Si(100)-(2×1) with one OH and one H coadsorbed on each dimer in a non-alternating arrangement along the row, C atom (in C2H6N; bonded to 3 H and N; one of 2 alike) of reacted Sn(NMe2)4 (split into C6H19N3Sn (with H from the slab, on Si) and C2H6N (on Si)), at a coverage of 0.85/nm²
functional: HSE06 ΔSCF on r2SCAN+rVV10 geometries
remark: not checked against measurements; other products may be lower
shift in C 1s binding energy from that of C bonded to 3 H and N in tetrakis(dimethylamido)tin(IV) vapour: -0.97 eV

single N-for-O substitution in an amorphous oxide with cation composition In:Ga:Zn = 10:1:1, O site originally coordinated by Ga (1.86 Å) and three In (2.18, 2.24 and 2.28 Å)
functional: DFT (r2SCAN)
remark: a learned potential made the glass; not checked against measurements, and a related check on crystals missed; a single hole may be bound too weakly; one site in one model
(+/0) defect level below the bottom of the conduction band: 0.63 eV
(0/-) defect level below the bottom of the conduction band: 0.85 eV
(+/0) defect level above the top of the valence band: 0.53 eV
(0/-) defect level above the top of the valence band: 0.30 eV

a-SiO₂ with an OH site density of 4.1 sites/nm², (1,3-cyclohexadiene)(p-cymene)ruthenium adsorbed on a full inhibitor layer of acetic acid (bound by AcOH + OH* → C2H3O2* + H2O; 3.4 per nm²), less one molecule per cell,, simulation cell cross-section 1.45 nm²
functional: rev-vdW-DF2//r2SCAN+rVV10
remark: not checked against measurements; one patch of a glass that a learned potential made; the slab has a lower form
energy of molecular adsorption, with negative values meaning bound: -0.84 eV

borosilicate glass with four B to 15 Si (modelled as Si30B8O72), reaction Si-O + HF → Si-F + H-O of one molecule with one Si-O bond, at one 1.61 Å bond picked as typical, with the attacked Si bonded to 4 O, and the leaving O to 2 Si at an angle of 148° to the bond
functional: PBE0-D3(BJ) on r2SCAN+rVV10 geometries
remark: the same calculation in r2SCAN+rVV10 missed its lab check on reaction energies; the glass is a bond-switching model
energy change on reaction, starting from the free gas and the gas-free glass (negative when favoured): 0.42 eV

low-density a-InGaZnO₄ containing one V_O, ρ = 5.53 g cm⁻³, averaged over O sites with 1 In + 2 Ga neighbours
functional: DFT (r2SCAN)
remark: a learned potential made the glass; not checked against measurements
site energy relative to the O-site mean in charge state +2: 0.25 eV

splitting of chemisorbed C₂H₄ into adsorbed CH₂CH and a hydrogen adatom on Si-terminated NiSi₂(111)
functional: optB88-vdW//rev-vdW-DF2
remark: not checked against measurements
reaction energy E_rxn, non-interacting separate adsorbates: 0.38 eV

the aqueous cleavage of the Si-N bond of Si(NH2)3-N(CH3)2 (a cluster model of SiCN) by water (helped by H3PO4), 3 further explicit waters, etchant at 1 mol/L, associative path
functional: LC-ωPBE-D3(BJ)/SMD//B3LYP-D4
remark: this method missed its lab check
G(reactant complex) − G(separated reactants) at 25 °C: -46.4 kJ/mol
free energy of TS1 (Si–O formation with H transfer) relative to the isolated reactants at 25 °C: -17.8 kJ/mol
Gibbs energy change from the separated reactants to the first intermediate (adduct) at 25 °C: -100.5 kJ/mol
Gibbs free energy of TS2 (2 H transfers) relative to the separated reactants at 25 °C: -74.5 kJ/mol
Gibbs energy ΔG of the 2nd intermediate (addition complex) relative to the infinitely separated reactants at 25 °C: -90.9 kJ/mol
ΔG(25 °C) for separated reactants → TS3 (H transfer accompanying Si–O formation): -46.6 kJ/mol

aqueous etch step in which H2O, aided by the F⁻ ion, breaks the Si-O bond of the SiO₂ model cluster Si(OH)₂F-OSiH₃, microsolvated by 3 extra waters, 1 mol/L etchant, associative route
functional: PBE0-D3(BJ)/SMD//B3LYP-D4
remark: this method missed its lab check
G(reactant complex) − G(separated reactants) at 25 °C: -6.1 kJ/mol
relative Gibbs energy of TS1 (Si-O formation, 25 °C, separated reactants taken as zero): 33.1 kJ/mol
Gibbs energy change from the separated reactants to the first intermediate (adduct) at 25 °C: 30.9 kJ/mol
Gibbs energy ΔG of the 2nd intermediate (addition complex) relative to the infinitely separated reactants at 25 °C: 36.1 kJ/mol
ΔG(TS3, Si–O cleavage + H transfer) vs. separated reactants at 25 °C: 42.3 kJ/mol
Gibbs free energy of the product complex relative to the separated reactants at 25 °C: 7.7 kJ/mol

diamond-cubic Ge in Fd3̄m, no. 227, interstitial F, at the measured lattice, charge +1, C2 symmetry
functional: DFT (r2SCAN)
mean F–Ge distance over 2 neighbors of the defect F atom in a 64-site cell with one k-point: 1.905 Å
total magnetic moment (spin contribution): 0 μ_B

gas-phase oxidative addition Rh(C2H4)(acac) + H2O → RhH(C2H4)(acac)(OH), acac: acetylacetonate
functional: transition-state theory with Eckart tunneling on PBE0-D3(BJ)//ωB97X-D3(BJ)
remark: the same calculation in ωB97M-V missed its lab check on rates; may be far slower at low pressure
log₁₀ of the rate coefficient in cm³ molecule⁻¹ s⁻¹ at 100 °C in the high-pressure limit: -15.4
log₁₀ of the rate coefficient in cm³ molecule⁻¹ s⁻¹ at 200 °C in the high-pressure limit: -15.1
log₁₀ of the rate coefficient in cm³ molecule⁻¹ s⁻¹ at 300 °C in the high-pressure limit: -14.8
log₁₀ of the rate coefficient in cm³ molecule⁻¹ s⁻¹ at 400 °C in the high-pressure limit: -14.6

amorphous multicomponent oxide with In, Ga and Zn cations in a mole ratio of 1:3:2, Ga atom (neighbours O at 1.82, 1.85, 1.94 and 1.94 Å; nearest metal Zn at 2.94 Å; 7.2 Å from the defect) at an O vacancy (charge +1; the missing O was bonded to 2 Ga and 1 Zn; nearest metals Zn at 2.0 Å, Ga at 2.3 Å, Ga at 2.4 Å, Ga at 3.0 Å and In at 3.4 Å)
functional: HSE06 on r2SCAN geometries
remark: a learned potential made the glass; this form is never the stable one in HSE06
atomic s spin population ρs in the PAW sphere: 0.002 electrons
spin-up minus spin-down p occupancy of the atom's PAW sphere: 0.002 electrons
d-projected spin population within the atomic PAW sphere: 0.000 electrons

bare Mo(110) surface, reaction Hf(NMe2)4 → C8H23HfN4* + H* (by C-H scission; Hf(NMe2)4 = tetrakis(dimethylamido)hafnium) at a full inhibitor layer of butanethiol (bound by BuSH → C4H9S* + ½ H2; 5.9 per nm²), less one molecule per cell,, supercell area 1.54 nm², p_gas = 10 Pa
functional: transition-state theory on optB88-vdW//r2SCAN+rVV10
remark: not checked against measurements; a higher saddle may lie on the way; an unconfirmed saddle; with estimated vibrations
Arrhenius Ea of the reaction from the adsorbed state at 250 °C: 2.34 eV
log10 of the surface reaction rate constant relative to the adsorbed state, k in s⁻¹, T = 250 °C: -13.4
log10 of the fraction of impinging molecules that react at 250 °C: -25.9

freestanding GaN thin film with (112̄0) orientation and 10 cation layers derived from the wurtzite structure (P63mc), double-sided HF adsorption, 1 per side per 29 Å² cell
functional: one-shot HSE06 on r2SCAN+rVV10 orbitals and geometries
remark: not checked against measurements; sensitive to the arrangement of H
IP − IP_bare (each from the bulk valence band edge and averaged over both faces): 0.94 eV

(100)-oriented Si₀.₅Ge₀.₅ with every surface dimer passivated as Si–OH and Ge–H, on alternate sides of the dimer row, etch step (*Ge)(*GeH)(*Si)Si(OH) + HF(g) → (*GeH)(*Si)SiF(OH) + *GeH (HF breaking the Si-Ge back bond), silicon atom with starting bonds of 1.66 Å to oxygen, 2.36 Å to silicon and 2.39 and 2.47 Å to germanium, losing the 2.39 Å bond, 1.22 nm² simulation cell
functional: HSE06-D3(BJ)//r2SCAN+rVV10
remark: its k-points omit Γ, so the gap may be too wide; one random arrangement of the alloy
calculated thin-slab bandgap (before the etch step, surface states included): 1.89 eV
highest occupied orbital energy of the initial slab on the absolute vacuum scale: -4.99 eV
pre-reaction lowest unoccupied energy level of the slab with respect to vacuum: -3.10 eV
calculated HOMO–LUMO gap of the thin slab at the transition state, including surface states: 1.96 eV
calculated thin-slab band gap including surface states with the products adsorbed: 2.04 eV

TiO₂ with a rutile-type crystal structure, (110) film clamped to the lattice of IrO2, space group Cmm2
functional: DFT-LDA
remark: not checked against measurements
total-energy difference (strained minus stress-free cell): 154.6 meV per formula unit
average in-plane stress (tensile positive): 7.4 GPa
in-plane strain εa imposed through the basal lattice constant (tensile > 0): -2.46 %
c-parameter misfit strain imposed on the film plane (+ tensile, − compressive): 7.55 %

an isolated pair of neutral Al and Te atoms, lowest electronic state found, relative to the separate atoms
functional: scalar-relativistic r2SCAN
remark: not checked against measurements
pair interaction energy at an interatomic distance of 0.2 Å: 11788.9 eV
pair interaction energy at an interatomic distance of 0.25 Å: 7275.5 eV
pair interaction energy at an interatomic distance of 0.3 Å: 4849.6 eV
pair interaction energy at an interatomic distance of 0.35 Å: 3373.5 eV
pair interaction energy at an interatomic distance of 0.4 Å: 2382.5 eV
pair interaction energy at an interatomic distance of 0.45 Å: 1723.1 eV

an O vacancy holding one H in amorphous In-Ga-Zn oxide (In:Ga:Zn = 4:1:1), mean over sites
functional: HSE06 (relaxed in HSE06) + transition-state theory with r2SCAN prefactors
remark: a learned potential made the glass; not checked against measurements; in r2SCAN it would probably ionise first at some sites
log₁₀ Γ (Γ in s⁻¹), minimum-barrier hop from metal-bonded H to hydroxyl, charge +1, T = 100 °C: -2.1
log₁₀ Γ (Γ in s⁻¹), minimum-barrier hop from metal-bonded H to hydroxyl, charge +1, T = 250 °C: 2.2
log₁₀ Γ (Γ in s⁻¹), minimum-barrier hop from metal-bonded H to hydroxyl, charge +1, T = 400 °C: 4.7

Ru(0001) with 4.0 Br/nm² on the terrace, etch step *RuBr + *Br → RuBr2(g) (the Ru is an adatom, and takes Br from the terrace), 1.01 nm^2 surface supercell
functional: RPBE//r2SCAN+rVV10
remark: not checked against measurements; the open-shell product is less sure
overall reaction energy to the desorbed products: 3.64 eV
desorption energy of the volatile product: 3.30 eV
desorption energy of the gaseous product from its lowest adsorbed form found: 3.47 eV

alpha-Al₂O₃ in R3̄c, no. 167, Si incorporated on the O sublattice
functional: hybrid DFT (HSE06)
d_min(Si–Al), q = -1: 2.11 Å
off-center displacement of Si (charge state -1): 0.21 Å
d_min(Si–Al), q = -2: 2.10 Å
off-center displacement of Si (charge state -2): 0.26 Å

bismuth-doped ZrO₂ in the polar Pca2_1 phase, Bi on 18.8% of cation sites with compensating V_O on 4.69% of O sites, zero stress, one Zr₂₆Bi₆O₆₁ SQS supercell, best unconstrained minimum-energy path found for switching 32 f.u.
functional: r2SCAN+rVV10
remark: not checked against measurements; a more distorted form of the stress-free polar phase is lower
polarization switching barrier: 65.3 meV per formula unit

reaction ring-C6* → chain-C6* on Si-terminated PtSi(011) (axes b < a < c), chain-C6: a chain of bare carbon atoms, ring-C6: a ring of bare carbon atoms
functional: harmonic transition-state theory on optB88-vdW//rev-vdW-DF2
remark: the same calculation in rev-vdW-DF2 missed its lab check on barriers; the surface itself rearranges
log10 of the forward rate constant in s⁻¹ at 200 °C: 9.9
log10 of the forward rate constant in s⁻¹ at 300 °C: 10.5
log10 of the forward rate constant in s⁻¹ at 400 °C: 10.9
log10 of the reverse rate constant in s⁻¹ at 300 °C: -1.8

hydroxylated rutile SnO2(110), with 4.7 terminal OH and 4.7 bridging OH per nm², after replacing 7.0 OH per nm² by F, removal of one surface atom as SnF4(g), 1.29 nm² cell
functional: r2SCAN+rVV10
remark: not checked against measurements; an upper bound; sensitive to the slab's thickness
lowest removal energy found among the sites, with any ligands supplied by the surface: 7.64 eV

an extra Zn atom in amorphous Al2SiO5, charge +2, mean over cells
functional: DFT (r2SCAN)
remark: a learned potential made the glass
atoms-in-molecules charge of Zn at the migration TS: 1.34 e
total magnetisation at the diffusion saddle point: 0 μ_B
distance from Zn to its nearest atom at the transition state of migration: 1.91 Å
saddle-point strain energy of the amorphous network during migration: 2.70 eV

monoclinic HfO₂, C-S pair (C(O)–S(O)), charge +1, at a 3-fold site of O, C1 symmetry, atom: the defect's S, with 1 C, 4 Hf and 5 O as neighbours
functional: DFT (r2SCAN)
largest eigenvalue of the on-site force-constant matrix (all other atoms held fixed): 29.3 eV/Å²
on-site IFC (intermediate axis, other atoms fixed): 10.8 eV/Å²
lowest eigenvalue of the single-atom Hessian (all other atoms frozen): 7.87 eV/Å²

isolated TiO₂(001) slab of 6 cation layers cleaved from bulk anatase (I41/amd), (2×2) cell, 1 NH₃(ads)/57 Å² on each side
functional: r2SCAN+rVV10
remark: not checked against measurements
cation layer 1–2 spacing change vs. bulk (layer 1 at surface, avg. of both sides): -0.5 %
cation layer 2–3 spacing change vs. bulk (layer 1 at surface, avg. of both sides): 0.1 %
cation layer 3–4 spacing change vs. bulk (layer 1 at surface, avg. of both sides): 0.1 %

TiRuSi in Ima2, no. 46, r2SCAN cell and atomic positions, with b > a > c
functional: LAK
a-axis ρ₀λ figure of merit in the constant-mean-free-path approximation: 19.5 ×10⁻¹⁶ Ω m²
resistivity–mean free path product for transport along b, constant-λ approximation: 69.3 ×10⁻¹⁶ Ω m²
resistivity–mean free path product for transport along c, constant-λ approximation: 54.3 ×10⁻¹⁶ Ω m²
resistivity × mean free path (constant MFP, based on direction-averaged conductivity): 35.7 ×10⁻¹⁶ Ω m²

ordered Hf₀.₅Zr₀.₅O₂ in Pc, no. 7, Ti incorporated on the Hf sublattice, polar orthorhombic phase, Hf and Zr in alternate (001) planes, charge +1, spin 1/2, about C1 symmetry, nucleus: O with 2 Hf at 2.02 to 2.20 Å and 1 Zr at 2.15 Å, 5.08 Å from the atom with the most spin
functional: PBEsol on HSE06 geometries
remark: a lower, rearranged state exists
¹⁷O A_iso: -2.13 MHz
¹⁷O anisotropic hfi parameter (A∥ − a)/2: -4.89 MHz
electric quadrupole interaction constant eQV_zz/h of O-17: 1.48 MHz
N↑ − N↓ in the atom's Voronoi cell: 0.030 electrons

tetragonal PbTiO3 in P4mm, Mg on Pb's site
functional: DD-RSH-CAM
stable dopant charge state q (the only one): 0.00 e

gaseous SbH2(SH), name: dihydrido(sulfanyl)antimony
functional: ωB97X-D3(BJ)
distance from the antimony centre to a ligand hydrogen atom: 1.701 Å
Sb–S separation: 2.404 Å
angle subtended at Sb by two H atoms: 91 °
bond angle ∠(H–Sb–S): 95 °

4H-SiC, Cd incorporated on the Si sublattice, Si(h) site, total magnetization 2 μ_B (q = 0) and 1 μ_B (q = -1)
functional: DFT (r2SCAN)
generalized coordinate change ΔQ, charge states 0/-1: 0.74 amu^½ Å
maximum atomic displacement between charge states 0 and -1: 0.04 Å

isolated neutral Li–Cl diatomic system, lowest-energy electronic solution found, head-on encounter, energy as ECM
functional: scalar-relativistic ωB97M-V
remark: not checked against measurements
closest-approach distance at 1 eV: 1.343 Å
closest-approach distance at 3 eV: 1.280 Å
closest-approach distance at 10 eV: 1.130 Å
closest-approach distance at 30 eV: 0.891 Å
closest-approach distance at 100 eV: 0.594 Å
closest-approach distance at 300 eV: 0.4033 Å

EtCpH(ads) on Ni(111), EtCpH: 1-ethylcyclopentadiene
functional: rev-vdW-DF2
ΔZPE of adsorption: -0.04 eV
net Bader charge of the adsorbate: -0.27 e
ΔΦ (after minus before adsorption) at one adsorbate per 0.85 nm²: -1.17 eV
highest adsorbate normal-mode frequency (harmonic approximation): 3057 cm⁻¹